First-principles data

We ran r2SCAN, intrinsic part, bands filled at 300 K on 1T-MoS2 and found that its spin Hall conductivity in r2SCAN with the spin along its own flow is 118 ħ/e S/cm and its spin Hall conductivity in r2SCAN is -121 ħ/e S/cm.
We ran r2SCAN, intrinsic part, bands filled at 300 K on ScHf4C5 [R-3m] and found that its spin Hall conductivity in r2SCAN with the spin along its own flow is 15 ħ/e S/cm and its spin Hall conductivity in r2SCAN is -323 ħ/e S/cm.
When Zr2P [P-62m] is calculated with r2SCAN, intrinsic part, bands filled at 300 K, the spin Hall conductivity in r2SCAN with the spin along its own flow is 66 ħ/e S/cm and the spin Hall conductivity in r2SCAN is -333 ħ/e S/cm.
We ran r2SCAN, intrinsic part, bands filled at 300 K on Y10Ge3Bi3 [P-62m] (remark: two meshes differ by 11) and found that its spin Hall conductivity in r2SCAN with the spin along its own flow is 5 ħ/e S/cm.
We ran r2SCAN, intrinsic part, bands filled at 300 K on Mo3CoB3 [Cmcm] and found that its spin Hall conductivity in r2SCAN with the spin along its own flow is 180 ħ/e S/cm and its spin Hall conductivity in r2SCAN is -215 ħ/e S/cm.
When 1T-PdTe2 is calculated with r2SCAN, intrinsic part, bands filled at 300 K, the spin Hall conductivity in r2SCAN with the spin along its own flow is 228 ħ/e S/cm and the spin Hall conductivity in r2SCAN is 34 ħ/e S/cm.
When Pd3Pb2Te [Cmcm] is calculated with r2SCAN, intrinsic part, bands filled at 300 K, the spin Hall conductivity in r2SCAN with the spin along its own flow is 461 ħ/e S/cm and the spin Hall conductivity in r2SCAN is 315 ħ/e S/cm.
When Nb3GaC [Cmcm] is calculated with r2SCAN, intrinsic part, bands filled at 300 K, the spin Hall conductivity in r2SCAN with the spin along its own flow is 79 ħ/e S/cm and the spin Hall conductivity in r2SCAN is -541 ħ/e S/cm.
When NiPtSi2 [P2_1/m] is calculated with r2SCAN, intrinsic part, bands filled at 300 K, the spin Hall conductivity in r2SCAN with the spin along its own flow is 96 ħ/e S/cm and the spin Hall conductivity in r2SCAN is 118 ħ/e S/cm.
When Hf5Al3C [P6_3/mcm] is calculated with r2SCAN, intrinsic part, bands filled at 300 K, the spin Hall conductivity in r2SCAN with the spin along its own flow is 32 ħ/e S/cm and the spin Hall conductivity in r2SCAN is -61 ħ/e S/cm.
We ran r2SCAN, intrinsic part, bands filled at 300 K on Ti2P [P-62m] and found that its spin Hall conductivity in r2SCAN with the spin along its own flow is 133 ħ/e S/cm and its spin Hall conductivity in r2SCAN is -174 ħ/e S/cm.
When YTe5 [Cmcm] is calculated with r2SCAN, intrinsic part, bands filled at 300 K, the spin Hall conductivity in r2SCAN with the spin along its own flow is 114 ħ/e S/cm and the spin Hall conductivity in r2SCAN is 82 ħ/e S/cm.